Compound  Symmetry  Case  Theory  Tensile surface stress τ averaged over in-plane directions [N/m]
La2Sb  I4/mmm  (101) surface, ending in half a plane of La over La and Sb  r²SCAN+rVV10  1.3
Cu3Au-type TiZn3  -  (111) surface plane, top layer TiZn3, then TiZn3  r2SCAN  1.1
chalcopyrite ZnGeSb2  -  (001) surface plane, top layer half a layer of Sb, then ZnGe  r²SCAN+rVV10  0.8
Y5Cu3  P4/mmm, No. 123  (101) surface plane, top layer half a layer of Cu, then Cu and Y  r2SCAN  0.9
YbCuGa3  C2/m, No. 12  (10-2) surface plane, top layer YbCuGa3, then YbCuGa3  r2SCAN  1.6
orthorhombic Ag8SnSe6  -  (110) surface plane, top layer Se, then Ag, Ag and Ag  r2SCAN  -0.3
LaNiRuB2  I-4m2, No. 119  (001) surface plane, top layer half a layer of La, then B  r2SCAN  1.4
NaCl-type PrO  -  (100) surface plane, top layer PrO, then PrO  r2SCAN  2.3
Rh  P6_3/mmc, No. 194  (10-10) surface plane, top layer Rh, then 2 Rh  r2SCAN  2.6
YNb6Sn6  P6/mmm, No. 191  (0001) surface plane, top layer half a layer of Sn, then Sn  r2SCAN  2.7
Tl3AsO4  P6_3, No. 173  (11-20) surface plane, top layer Tl, then TlO  r2SCAN  0.1
Y3Co4B4N3  I4/mmm  (001) surface, ending in N over Y  r2SCAN  3.5
β-TiIr  Pm-3m, No. 221  (100) surface plane, top layer half a layer of Ir, then Ti  r2SCAN  3.7
Sc5Se7  C2/m, No. 12  (101) surface plane, top layer Se, then Se, Se and Sc  r2SCAN  1.3
Mn7Pd9  I4/mmm  (111) surface, ending in Mn7Pd9 over Mn7Pd9  r2SCAN  1.2
ScTaGe  P4/nmm  (101) surface, ending in Ge over Ta  r2SCAN  1.5
MnGaSn  I4/mmm, No. 139  (110) surface plane, top layer half a layer of Mn, then GaSn  r2SCAN  0.1
Ba2NiIrIn4  Amm2, No. 38  (010) surface plane, top layer Ba2NiIrIn4, then Ba2NiIrIn4  r2SCAN  0.6
CrB-type YCo  Cmcm  (010) surface, ending in Y over Co  r2SCAN  1.7
CaCu2Si2  I4/mmm, No. 139  (101) surface plane, top layer half a layer of Ca, then Cu  r2SCAN  0.5
cubic Laves phase TbAl2  -  (100) surface plane, top layer half a layer of Al, then Tb  r2SCAN  1.7
CsTi2Cl7  P2_1/m, No. 11  (100) surface plane, top layer Cs, then Cl  r²SCAN+U+rVV10  0.0
YAlCO  P63mc  (11-20) surface, ending in YAlCO over YAlCO  r2SCAN  -0.3
Sr6Bi3O2  I4/mmm, No. 139  (103) surface plane, top layer Bi, then 2 Sr  r²SCAN+rVV10  0.4